compound  space group  system  method  remark  formation energy [eV]
rhombohedral ordered Ga0.375Al0.625P  R3m  neutral Ga-site vacancy (site 1 of 3), supercell size: 48 atoms, reference: pure elements  HSE06 hybrid DFT  doubtful: it includes the strain energy of another functional's geometry  5.66
CaMg6Y  P-6m2  neutral Mg vacancy (site 2 of 2), 48-atom cell, from the pure elements  r²SCAN+SOC  doubtful: it includes the strain energy of another functional's geometry  1.08
SrMg6Al2  P4/mmm  neutral B interstitial, 72-atom cell, from the pure elements  r2SCAN meta-GGA  -  0.99
triclinic Ca3Au8Sn3 intermetallic  P-1  neutral O at an interstitial site, supercell size: 28 atoms, reference: pure elements  SevenNet-l3i5 (machine-learned potential)  -  -1.96
tetragonal As1 Be1 H1 Sr1  P4/nmm  neutral H self-interstitial, supercell size: 32 atoms, reference: pure elements  HSE06 hybrid DFT  doubtful: it includes the strain energy of another functional's geometry  1.87
cubic nickel indium carbide (Ni6In2C)  Fm-3m  neutral C self-interstitial, supercell size: 36 atoms, reference: pure elements  HSE06 hybrid DFT  doubtful: it includes the strain energy of another functional's geometry  0.71
orthorhombic Ti5Ta2Pd intermetallic  Fmm2  neutral Ti-site vacancy (site 1 of 3), supercell size: 32 atoms, reference: pure elements  HSE06 hybrid DFT  doubtful: it includes the strain energy of another functional's geometry  1.73
triclinic scandium zirconium oxide (Sc4ZrO)  P-1  neutral He at an interstitial site, supercell size: 36 atoms, reference: pure elements  PET-OMat-S (machine-learned potential)  -  0.64
Ga8P5As3  R3m  neutral P vacancy (site 2 of 5), 48-atom cell, from the pure elements  PET-MAD-S 1.6 (machine-learned potential)  -  3.67
orthorhombic Al1 As1 In1 P1  Pmm2  neutral As on the In site (next to 2 As and 2 P), supercell size: 32 atoms, reference: pure elements  HSE06 hybrid DFT  doubtful: it includes the strain energy of another functional's geometry  2.25
tetragonal Ge4 Si3  I-4m2  neutral H at an interstitial site, silicon-rich, 28 atoms/cell  DFT (PBEsol)  -  1.43
tetragonal calcium aluminum oxide (Ca2AlO4)  I4/mmm  neutral O-site vacancy (next to 2 Al), supercell size: 35 atoms, reference: pure elements  mBEEF  doubtful: it includes the strain energy of another functional's geometry  -0.48
alpha-BaZrP2O8  C2/m  neutral O-site vacancy (site 1 of 3), supercell size: 36 atoms, reference: pure elements  DFT (PBEsol)  -  4.72
Ag2HfCl6  -  neutral Cl vacancy in a sheet, 36-atom cell, from the pure elements  DFT (PBEsol)  -  3.10
monoclinic Ge3 Pd1 Pt7 Si5  Pm  neutral Si-site vacancy (site 4 of 5), supercell size: 32 atoms, reference: pure elements  r2SCAN meta-GGA  -  0.99
trigonal C3 Nb1 Si1 W1  P3m1  neutral Si on the W site, supercell size: 24 atoms, reference: pure elements  MACE-MPA-0 (machine-learned potential)  -  -0.45
MoRhP  Pnma  neutral Rh vacancy, 24-atom cell, from the pure elements  r²SCAN+SOC  doubtful: it includes the strain energy of another functional's geometry  1.82
trigonal ordered PtSe1.5Te0.5  P3m1  neutral Pt on the Te site (site 2 of 2), supercell size: 36 atoms, reference: pure elements  BEEF-vdW  doubtful: it includes the strain energy of another functional's geometry  0.48
Ta2WN3  P3  neutral Ta vacancy (6-fold site), 36-atom cell, from the pure elements  vdW-DF3-opt1  doubtful: it includes the strain energy of another functional's geometry  0.29
monoclinic sodium yttrium scandium selenide (Na2YScSe4)  P2/m  neutral Sc-site vacancy, supercell size: 32 atoms, reference: pure elements  r2SCAN meta-GGA  -  8.50
GaAlS3  R32  neutral Al-on-Ga antisite, 40-atom cell, from the pure elements  WC  doubtful: it includes the strain energy of another functional's geometry  -1.43
rhombohedral calcium zirconium nitride (CaZrN2)  R-3m  neutral H at an interstitial site, supercell size: 28 atoms, reference: pure elements  DFT (PBEsol)  -  0.47
rhombohedral LaRh2CoGa4 intermetallic  R-3m  neutral Ga on the La site, supercell size: 32 atoms, reference: pure elements  r2SCAN meta-GGA  -  3.55
triclinic lead selenide (Pb2Se5)  P1  neutral Se-site vacancy (site 4 of 5), lead-rich, 35 atoms/cell  BEEF-vdW  doubtful: it includes the strain energy of another functional's geometry  -0.01
L13 Pt3Cu  -  neutral Cu-site vacancy, platinum-rich, 32 atoms/cell  OFR2  doubtful: it includes the strain energy of another functional's geometry  0.66
rhombohedral Mg3Ag2Al7 intermetallic  R-3m  neutral Al on the Ag site, supercell size: 48 atoms, reference: pure elements  HSE06 hybrid DFT  doubtful: it includes the strain energy of another functional's geometry  0.73
tetragonal CrIr2Zn intermetallic  P4/mmm  neutral Cr-site vacancy, supercell size: 32 atoms, reference: pure elements  PET-OMat-S (machine-learned potential)  -  2.91
Cu2ZnI4  P-42m  neutral Cu-on-Zn antisite, 28-atom cell, from the pure elements  r2SCAN meta-GGA  -  1.20
monoclinic Al2 As5 Ga6 P3  Pm  neutral As on the Al site (site 1 of 2), supercell size: 32 atoms, reference: pure elements  WC  doubtful: it includes the strain energy of another functional's geometry  2.49
monoclinic As6 Ga7 P1  Cm  neutral Ga-site vacancy (site 6 of 7), supercell size: 42 atoms, reference: pure elements  SOGGA  doubtful: it includes the strain energy of another functional's geometry  3.11
tetragonal Mg2PdBi intermetallic  P4/mmm  neutral Pd-site vacancy, supercell size: 32 atoms, reference: pure elements  DFT (PBEsol)  -  1.48
orthorhombic ordered Sc7Hf0.5Ti0.5  Amm2  neutral Hf self-interstitial, supercell size: 32 atoms, reference: pure elements  BEEF-vdW  -  2.25